[DFT (LDA)] Sr2HfRuO6 (space group P4/mbm): ρ_calc = 7.479 g/cm3, average nearest-neighbour interatomic distance = 2.095 Å, lattice parameter a = 5.512 Å, cell parameter along the c axis = 8.049 Å
[DFT-PBEsol] CSiO4 (space group P63): ρ_calc = 2.482 g/cm3, average nearest-neighbour interatomic distance = 1.414 Å, lattice parameter a = 4.502 Å, cell parameter along the c axis = 7.934 Å, average C-site bond length (4 nearest neighbors) = 1.380 Å
[rev-vdW-DF2] CoVTe4 (space group P-6m2): ρ_calc = 7.103 g/cm3, average nearest-neighbour interatomic distance = 2.633 Å, lattice parameter a = 3.609 Å, cell parameter along the c axis = 12.86 Å, average Co-site bond length (6 nearest neighbors) = 2.561 Å
[DFT-PBE] Ba2AuGaO4 (space group P4/mmm): ρ_calc = 7.245 g/cm3, average nearest-neighbour interatomic distance = 2.317 Å, lattice parameter a = 4.287 Å, cell parameter along the c axis = 7.551 Å, average Ba-site bond length (8 nearest neighbors) = 2.856 Å
[DFT-PBEsol] In2NiSn (space group Fm-3m): ρ_calc = 8.209 g/cm3, average nearest-neighbour interatomic distance = 2.990 Å, lattice parameter a = 6.906 Å, average In-site bond length (8 nearest neighbors) = 2.990 Å
[DFT-PBEsol] K3SbO4 (space group I-43m): ρ_calc = 3.397 g/cm3, average nearest-neighbour interatomic distance = 2.217 Å, lattice parameter a = 6.666 Å, average first-shell bond length around the O site = 1.914 Å
[DFT-PBEsol] Ge2CO6 (space group C222): ρ_calc = 3.574 g/cm3, average nearest-neighbour interatomic distance = 1.541 Å, lattice parameter a = 5.030 Å, unit cell dimension b = 8.519 Å, cell parameter along the c axis = 5.493 Å, average C-site bond length (4 nearest neighbors) = 1.382 Å
[DFT-r2SCAN] IrNiCuAl3 (space group Cmcm): ρ_calc = 8.370 g/cm3, average nearest-neighbour interatomic distance = 2.469 Å, lattice parameter a = 4.308 Å, unit cell dimension b = 8.324 Å, cell parameter along the c axis = 8.749 Å, average Ir-site bond length (14 nearest neighbors) = 2.751 Å
[DFT-PBEsol] cubic SrTiO3 (space group Pm-3m), +2% uniaxial strain along [110]: ρ_calc = 5.117 g/cm3, average nearest-neighbour interatomic distance = 2.107 Å, minimum first-shell distance around O = 1.937 Å, longest center-to-vertex distance in the O coordination polyhedron = 1.960 Å, mean ε_trans = -0.462 %; vs lab value: unstrained SrTiO3 (Pm-3m): density 5.13 g/cm³ (synthetic)
[DFT-PBEsol] ordered In0.75Al0.25P (space group I212121): ρ_calc = 4.292 g/cm3, average nearest-neighbour interatomic distance = 2.458 Å, lattice parameter a = 5.766 Å, unit cell dimension b = 5.769 Å, cell parameter along the c axis = 23.04 Å
[DFT-PBEsol] GaSb (space group Pm-3m): ρ_calc = 7.165 g/cm3, average nearest-neighbour interatomic distance = 3.066 Å, lattice parameter a = 3.540 Å, average Ga-site bond length (8 nearest neighbors) = 3.066 Å; vs lab value: GaSb (F-43m): density 5.619 g/cm³ (single crystal, 293 K)
[PBE+D3(BJ)] SnW3Se6Te2 (space group Pm): ρ_calc = 8.554 g/cm3, average nearest-neighbour interatomic distance = 2.588 Å, lattice parameter a = 6.193 Å, unit cell dimension b = 3.406 Å, cell parameter along the c axis = 12.88 Å, lattice parameter β (conventional cell) = 90.57 °